Calculated properties

- gas-phase reaction SiH(CH3)3 → SiH(CH3)2 + CH3: optB88-vdW//PBE0-D3(BJ) (remark: not checked against measurements) reaction enthalpy at 298 K 362.7 kJ/mol
- the gas-phase reaction SiCl3(StBu) → SiCl3(SH) + Me2C=CH2: CCSD(T)//PBE0-D3(BJ) (remark: not checked against measurements) reaction enthalpy at 298 K 77.8 kJ/mol
- gas-phase reaction Hf(CH3O)3Cp + cyclo[CH2SiH2CH2SiH2] → Hf(CH2SiH2CH2SiH2OCH3)(CH3O)2Cp, second reactant: a molecular model of a carbosilane ring of two Si; surface modeled: a low-k organosilicate: ωB97M-V//ωB97X-D3(BJ) (remark: not checked against measurements; the new group bends back onto the metal, which a surface may not allow; the bond is only partly broken in the product) enthalpy of reaction at 298 K -67.9 kJ/mol, Gibbs free energy of reaction at 100 °C and 1 bar 23.4 kJ/mol, Gibbs free energy of reaction at 200 °C and 1 bar 45.9 kJ/mol, Gibbs free energy of reaction at 300 °C and 1 bar 68.0 kJ/mol, Gibbs free energy of reaction at 400 °C and 1 bar 89.6 kJ/mol
- gas-phase addition reaction of WO2Cl2 with N2H4 giving WO(NH2NH)(OH)Cl2: CCSD(T)//ωB97X-D3(BJ) (remark: not checked against measurements) enthalpy of reaction at 298 K -55.4 kJ/mol
- gas-phase reaction CH2CHCHCCCH2 → CH2CHCCCCH2 + H: optB88-vdW//PBE0-D3(BJ) reaction enthalpy at 298 K 356.8 kJ/mol
- gas-phase reaction SnH3Ph → SnH2 + C6H6: ωB97M(2)//PBE0-D3(BJ) (remark: not checked against measurements) reaction enthalpy at 298 K 60.8 kJ/mol
- gas-phase reaction WOCl3 → WOCl2 + Cl: ωB97M-V//PBE0-D3(BJ) (remark: a ground state's spin is unsure) reaction enthalpy at 298 K 358.9 kJ/mol
- gas-phase reaction YMe3 + NH3 → YMe2(NH2) + CH4: CCSD(T)//PBE0-D3(BJ) (remark: not checked against measurements) reaction enthalpy at 298 K -127.7 kJ/mol
- gas-phase ligand-exchange reaction SiH3N(CH3)2 + Al(CH3)2Cl → SiH2ClN(CH3)2 + AlH(CH3)2: PW6B95-D3(BJ)//ωB97X-D3(BJ) (remark: not checked against measurements) enthalpy of reaction at 298 K 59.0 kJ/mol
- gas-phase reaction CF3CHCHC(CF3)O → CF3CHCHCO + CF3: ωB97M(2)//PBE0-D3(BJ) (remark: not checked against measurements) reaction enthalpy at 298 K 333.4 kJ/mol
- gas-phase reaction AlH2(dmap) → AlH(CH3N(CH3)CH2CH(CH2)O) + H2, dmap: 1-dimethylamino-2-propoxide: optB88-vdW//PBE0-D3(BJ) (remark: not checked against measurements) reaction enthalpy at 298 K 122.2 kJ/mol
- gas-phase reaction Zr(NMe2)4 + HF → ZrF(NMe2)3 + HNMe2: ωB97M-V//PBE0-D3(BJ) (remark: not checked against measurements) reaction enthalpy at 298 K -122.8 kJ/mol, Gibbs free energy change of the reaction at 298 K and 1 bar -131 kJ/mol, Gibbs free energy change of the reaction at 500 K and 1 bar -137 kJ/mol, Gibbs free energy change of the reaction at 700 K and 1 bar -143 kJ/mol
- the gas-phase reaction SiF3(NMe2) → SiHF3 + MeN=CH2: r2SCAN-D4//PBE0-D3(BJ) (remark: not checked against measurements) reaction enthalpy at 298 K 172.7 kJ/mol
- abstraction RhCl(CO)2(g) + SiH3(g) → Rh(CO)2(g) + SiH3Cl(g): r2SCAN-D4//ωB97X-D3(BJ) (remark: the same calculation in ωB97M-V missed its lab check on transition metals' reaction enthalpies) enthalpy of reaction at 298 K -46.7 kJ/mol
- the gas-phase reaction EtCpH → EtCp + H, EtCpH: 1-ethylcyclopentadiene: optB88-vdW//PBE0-D3(BJ) (remark: not checked against measurements) reaction enthalpy at 298 K 329.1 kJ/mol
- gas-phase reaction BH2Ph → BH + C6H6: PBE0-D3(BJ) (remark: not checked against measurements) reaction enthalpy at 298 K 401.7 kJ/mol, entropy of reaction at 298 K and 1 bar 127 J/(mol K)
- gas-phase ligand-exchange reaction Zn(CH3)2 + SiH3N(CH3)2 → Zn(N(CH3)2)(CH3) + SiH3CH3: CCSD(T)//ωB97X-D3(BJ) (remark: not checked against measurements) enthalpy of reaction at 298 K 19.1 kJ/mol
- gas-phase addition reaction of MoOCl4 with NH3 giving Mo(NH2)(OH)Cl4: PBE0-D3(BJ)//ωB97X-D3(BJ) (remark: not checked against measurements) enthalpy of reaction at 298 K 66.7 kJ/mol
- the gas-phase addition MoO2I2 + HCHO → Mo(HCOO)(OH)I2: r2SCAN-D4//ωB97X-D3(BJ) (remark: not checked against measurements) enthalpy of reaction at 298 K -24.4 kJ/mol
- gas-phase reaction BiH2(NEtMe) → BiH + HNEtMe: PBE0-D3(BJ) (remark: not checked against measurements; spin-orbit coupling is treated only roughly) reaction enthalpy at 298 K -19.5 kJ/mol, entropy of reaction at 298 K and 1 bar 141 J/(mol K)
- gas-phase reaction CoCp(CO) + Si(NH2)4 → CoH(NHSi(NH2)3)Cp(CO), second reactant: a molecular model of an amino group; surface modeled: silicon nitride: ωB97M-V//ωB97X-D3(BJ) (remark: not checked against measurements) enthalpy of reaction at 298 K 58.7 kJ/mol, Gibbs free energy of reaction at 100 °C and 1 bar 129.0 kJ/mol, Gibbs free energy of reaction at 200 °C and 1 bar 148.7 kJ/mol, Gibbs free energy of reaction at 300 °C and 1 bar 168.4 kJ/mol, Gibbs free energy of reaction at 400 °C and 1 bar 188.0 kJ/mol
- gas-phase reaction W((CH3)3CN)2(N(CH3)2)2 → W((CH3)3CN)2(CH3NCH2) + HN(CH3)2: PBE0-D3(BJ) (remark: not checked against measurements; a species has a lower, rearranged form) reaction enthalpy at 298 K 270.0 kJ/mol, entropy of reaction at 298 K and 1 bar 177 J/(mol K)
- the gas-phase silylation MoO2Cl2 + Si2Cl6 → MoO2(SiCl3)Cl + SiCl4: PW6B95-D3(BJ)//ωB97X-D3(BJ) (remark: not checked against measurements; a species has a lower, rearranged form) enthalpy of reaction at 298 K 26.0 kJ/mol
- gas-phase reaction WI6 + H2O → WI5(OH) + HI: ωB97M(2)//PBE0-D3(BJ) (remark: not checked against measurements) reaction enthalpy at 298 K -1.1 kJ/mol
- gas-phase reaction Ga(iPr)3 + NH3 → Ga(iPr)2(NH2) + C3H8: ωB97M-V//PBE0-D3(BJ) (remark: not checked against measurements) reaction enthalpy at 298 K -74.4 kJ/mol, Gibbs free energy change of the reaction at 298 K and 1 bar -83 kJ/mol, Gibbs free energy change of the reaction at 500 K and 1 bar -91 kJ/mol, Gibbs free energy change of the reaction at 700 K and 1 bar -99 kJ/mol
- gas-phase reaction ZrCl3(NHMe) → ZrHCl3 + HN=CH2: ωB97M(2)//PBE0-D3(BJ) (remark: not checked against measurements) reaction enthalpy at 298 K 241.1 kJ/mol
- gas-phase reaction Sn(tBu)Cl3 → SnHCl3 + Me2C=CH2: ωB97M-V//PBE0-D3(BJ) (remark: not checked against measurements) reaction enthalpy at 298 K 117.4 kJ/mol, Gibbs free energy change of the reaction at 298 K and 1 bar 65 kJ/mol, Gibbs free energy change of the reaction at 500 K and 1 bar 27 kJ/mol, Gibbs free energy change of the reaction at 700 K and 1 bar -11 kJ/mol
- gas-phase reaction CrCp2 + H2O → CrCp(OH) + CpH: r2SCAN-D4//PBE0-D3(BJ) (remark: not checked against measurements; a ground state's spin is unsure) reaction enthalpy at 298 K 110.9 kJ/mol
- gas-phase reaction Al(CH2CHCH2)(N(CH3)2)2 → AlH(CH2CHCH2)(N(CH3)2) + CH3NCH2: PBE0-D3(BJ) (remark: not checked against measurements) reaction enthalpy at 298 K 174.4 kJ/mol, entropy of reaction at 298 K and 1 bar 172 J/(mol K)
- gas-phase reaction AsH3 + NH3 → AsH2(NH2) + H2: ωB97M(2)//PBE0-D3(BJ) (remark: not checked against measurements) reaction enthalpy at 298 K 54.6 kJ/mol
- the gas-phase reaction HfCpCl3 → HfCpCl2 + Cl: optB88-vdW//PBE0-D3(BJ) (remark: not checked against measurements) reaction enthalpy at 298 K 483.7 kJ/mol
- gas-phase ligand exchange Ti(N(CH3)2)4 + AlH3 → TiH(N(CH3)2)3 + AlH2(N(CH3)2): ωB97M-V//ωB97X-D3(BJ) (remark: not checked against measurements) enthalpy of reaction at 298 K -7.8 kJ/mol, Gibbs free energy of reaction at 100 °C and 1 bar -13.2 kJ/mol, Gibbs free energy of reaction at 200 °C and 1 bar -16.0 kJ/mol, Gibbs free energy of reaction at 300 °C and 1 bar -18.9 kJ/mol, Gibbs free energy of reaction at 400 °C and 1 bar -22.0 kJ/mol